{"compound": "Rh in place of one Si atom 1.6 Å below the Ni/Si-terminated NiSi(010) surface", "system": "axes b < a < c", "method": "BEEF-vdW on rescaled rev-vdW-DF2 geometries", "remark": "the same calculation in rev-vdW-DF2 missed its lab check on pure metals; a host atom moved far off its site", "E_f(Rh_Si) with respect to solid Rh and Si [eV]": 0.39, "segregation energy E_seg with respect to the same type of site at a depth of 5.0 Å (negative if this site is favoured) [eV]": -1.33}
{"compound": "α-Al2O3", "space_group": "R-3c", "system": "Re on Al's site, charge +2, spin 1, about C1 symmetry, nucleus: Al with 6 O at 1.84 to 1.96 Å, 3.33 Å from the atom with the most spin, the lower in axial coupling's size of 2 such", "method": "r2SCAN on HSE06 geometries", "²⁷Al C_Q [MHz]": -1.54, "integrated spin magnetization in the atom's Voronoi volume [electrons]": 0.005}
{"compound": "ZnEt2 adsorbed on fluorinated rutile GeO2(110), with 5.6 terminal F and 5.6 bridging F per nm²", "system": "molecular adsorbate, areal density 0.93 nm⁻²", "method": "r2SCAN+rVV10", "remark": "the gap nearly closes, so it's sensitive to the cell and method", "closest bonding distance of adsorbate Zn to surface F [Å]": 2.03, "largest change in Zn-C bond length on adsorption [Å]": 0.100, "maximum adsorption-induced C–C bond length change [Å]": -0.031}
{"compound": "α-cristobalite SiO2(101) with 4.9 single silanols per nm²", "system": "C atom (in C5H14OSbSeSi; bonded to 3 H and Si; one of 3 alike) of the adsorbed product of the step O-Sb(OEt)2* + Se(SiMe3)2 → O-Sb(OEt)(Se(SiMe3))* + SiMe3(OEt) (earlier: Sb(OEt)3 binds at O-H and loses OEt as EtOH), coverage 0.61 per nm²", "method": "r2SCAN on r2SCAN+rVV10 geometries", "remark": "the product may have lower forms", "ground-state q_Bader(C) [e]": -0.73, "range of initial-state C 1s core-level shifts among like atoms (max − min) [eV]": 0.09}
{"compound": "InGaZnO₄ quenched into the amorphous state at 3 K ps⁻¹", "system": "O atom (neighbours Ga at 1.87 Å (which has 3 O), Ga at 1.94 Å (3 O), Zn at 2.21 Å (4 O), In at 2.34 Å (5 O); 2.79 Å from the defect) at an O vacancy holding one H (charge 0; as H on metal; the missing O was bonded to 1 In and 2 Ga; nearest metals Ga at 1.8 Å, Ga at 2.2 Å, In at 2.4 Å, In at 3.2 Å and In at 3.7 Å)", "method": "HSE06 on r2SCAN geometries", "remark": "not checked against measurements; a learned potential made the glass; it may ionize in a larger cell; this form is never the stable one in HSE06", "oxygen-17 isotropic hyperfine coupling (HFC) [MHz]": -76.7, "principal ¹⁷O hyperfine coupling constant of smallest magnitude [MHz]": -67.4, "intermediate-magnitude principal value of the ¹⁷O hyperfine tensor [MHz]": -68.1, "principal ¹⁷O hyperfine coupling constant of largest magnitude [MHz]": -94.5}
{"compound": "wurtzite AlN", "space_group": "P6₃mc, no. 186", "system": "Mn on the Al site (Mn_Al), charge -1, spin 5/2, about C3v symmetry, nucleus: N with 3 Al at 1.84 to 1.85 Å and 1 Mn at 2.08 Å, 2.08 Å from the atom with the most spin", "method": "r2SCAN on HSE06 geometries", "C_Q(¹⁴N) [MHz]": -0.01, "integrated spin magnetization in the atom's Voronoi volume [electrons]": 0.082}
{"compound": "amorphous In-Ga-Zn-O (In:Ga:Zn = 1:2:1)", "system": "Ga atom (with a share of the trapped electrons; neighbours O at 1.87, 1.90 and 1.98 Å; nearest metal In at 2.66 Å; 1.6 Å from the defect) at an O vacancy (charge 0; the missing O was bonded to 1 In and 2 Ga; nearest metals Ga at 1.6 Å, In at 1.9 Å, Ga at 2.4 Å, Zn at 2.8 Å and In at 3.6 Å)", "method": "DFT (r2SCAN)", "remark": "not checked against measurements; a learned potential made the glass; with the core hole its sign may differ", "initial-state contribution to the Ga 1s binding energy shift from the average over Ga atoms in the defect-free film [eV]": 0.18, "initial-state gallium 1s core-electron binding energy minus that of the same atom without the defect [eV]": -0.04}
{"compound": "4H-SiC", "space_group": "P63mc", "system": "Sc on Si's site next to vanadium (V, which isn't a vacancy) on Si's site, on the quasi-cubic site of Si and the quasi-cubic site of Si, net spin 1 μB at charge -1 and 2 μB at charge -2", "method": "HISS", "remark": "the pair isn't bound at some charges", "offset ΔQ of the potential energy curve minima for charge states -1 and -2 [amu^½ Å]": 0.75, "maximum atomic displacement between charge states -1 and -2 [Å]": 0.12}
{"compound": "reaction Ta(Cp)* → Ta* + (Cp)* on Si-terminated TaSi2(10-12) precovered with 15.7 Si per nm²", "system": "simulation cell of 1.53 nm² in the surface plane", "method": "rev-vdW-DF2", "remark": "this method missed its lab check on clean surfaces' barriers; the surface itself rearranges; the layer has a lower arrangement that the search missed; the layer is metastable; DFT didn't follow the whole path", "forward activation barrier from the adsorbed reactant [eV]": 3.50}
{"compound": "Ga-Zn-O in the amorphous phase (Ga:Zn at. ratio 1:5)", "system": "H atom (of a hydroxyl; nearest O at 0.966 and 2.23 Å; its O has Zn at 1.99 Å (which has 4 O), Zn at 2.03 Å (4 O), Zn at 2.31 Å (5 O)) at an O vacancy holding two H (charge +2; as one H on metal and a hydroxyl; the missing O was bonded to 4 Zn; nearest metals Zn at 1.9 Å, Zn at 1.9 Å, Zn at 2.3 Å, Zn at 2.9 Å and Zn at 3.1 Å)", "method": "LAK on r2SCAN geometries", "remark": "such values missed their lab check, which had only other elements; a learned potential made the glass", "²H QCC (C_Q) [MHz]": 0.305, "quadrupolar asymmetry": 0.06}
{"compound": "gaseous TiCl3(Me-amd)", "system": "name: trichloro(N,N'-dimethylacetamidinato)titanium", "method": "B2GP-PLYP-D3(BJ)//ωB97X-D3(BJ)", "remark": "not checked against measurements", "IE_v [eV]": 8.77, "adiabatic IP [eV]": 8.22, "electron affinity (vertical) [eV]": 1.37, "AEA [eV]": 1.90, "first VDE of the corresponding monoanion [eV]": 2.34}
{"compound": "vacancy-compensated Ga-doped Pca2₁ ZrO₂, Ga on 12.5% of cation sites and vacancies on 3.12% of O sites", "system": "in-plane lattice fixed to the polar phase's (001) plane at 0% biaxial strain, most stable orientation of this phase, one Zr₂₈Ga₄O₆₂ special quasirandom structure", "method": "r2SCAN+rVV10", "remark": "not checked against measurements; the best-oriented polar phase is strongly distorted", "minimum pseudocubic lattice parameter [Å]": 5.043, "pseudocubic lattice parameter b_pc, with a_pc ≤ b_pc ≤ c_pc [Å]": 5.078, "max(a_pc, b_pc, c_pc) [Å]": 5.262}